DFT results

gas-phase dissociative electron attachment e⁻ + ZnH(NHtBu) → ZnH⁻ + NHtBu | PBE0-D3(BJ)//ωB97X-D3(BJ) (remark: not checked against measurements) | 0 K thermochemical threshold energy: 2.43 eV
gas-phase dissociative ionization e⁻ + ZnMe(iBu) → ZnMe + iBu⁺ (rearranged) + 2 e⁻ | r2SCAN-D4//ωB97X-D3(BJ) (remark: not checked against measurements) | 0 K thermochemical threshold energy: 9.24 eV
gas-phase dissociative ionization e⁻ + Si(iPr)Cl3 → Si(iPr)Cl2 + Cl⁺ + 2 e⁻ | B2GP-PLYP-D3(BJ)//ωB97X-D3(BJ) (remark: not checked against measurements) | 0 K thermochemical threshold energy: 17.62 eV
the gas-phase dissociative ionization e⁻ + B(SiCl3)Cl2 → BCl2⁺ + SiCl3 + 2 e⁻ | B2GP-PLYP-D3(BJ)//ωB97X-D3(BJ) (remark: not checked against measurements) | 0 K thermochemical threshold energy: 11.00 eV